1. monoclinic O2Zr in P2_1/c, complex formed by Cl on the O site and Sr on the Zr site (ClO–SrZr), charge -2, spin 1/2, on the O site with 3 Zr at a mean 2.09 Å, about C1 symmetry, nucleus: Zr with 7 O at 2.05 to 2.27 Å, 5.57 Å from the atom with the most spin: PBEsol on HSE06 geometries (remark: not checked against measurements) quadrupole coupling eQVzz/h of ⁹¹Zr -25.5 MHz